a free-standing (-111) film of 6 cation layers cut from monoclinic (P21/c) Hf0.5Zr0.5O2, Hf and Zr in alternate planes, bare, doped with 1 N for O and 1 F for O per 44 Å² cell, dopants in the outermost cation layer by PBEsol on r2SCAN+rVV10 geometries (remark: not checked against measurements) -> solution energy (taking up HF and NH3 and giving off H2O) 0.882 eV per N, change on doping in the vacuum-level step (face near the dopants minus far face) -0.34 eV
M-phase (P21/c) HfO<sub>2</sub> (111) film with 6 layers of metal ions and vacuum on both sides, bare, doped with 2 N for O and 1 O vacancy per 49 Å² cell, dopants in the outermost cation layer by r2SCAN+rVV10 (remark: not checked against measurements) -> solution energy (taking up NH3 and giving off H2O) 2.762 eV per N, change on doping in the vacuum-level step (face near the dopants minus far face) -0.72 eV